First-principles data

monoclinic As2Ga4PSb [Pc], 2 + 2 superlattice by DFT-PBEsol => average nearest-neighbor distance around P (CN = 4) 2.370 Å, average nearest-neighbor distance around Sb (CN = 4) 2.605 Å
tetragonal CaCo2O4Sr [P4/mmm], 1 + 1 superlattice by BLYP => D(E) averaged from about 0.4 eV below to about 0.4 eV above E_F 0.715 states/eV per atom, spin polarisation near the Fermi level -76.08 %, maximum spin magnetic moment on a single atom 1.803 μB
tetragonal ordered GaAs0.5P0.5 [P-4m2] by DFT-PBE => conduction-band effective mass 0.05 mₑ
orthorhombic Ge2NiPt [Pmn21] by r2SCAN+rVV10 (remark: doubtful: it includes the strain energy of another functional's geometry) => formation energy from the elements -0.38 eV/atom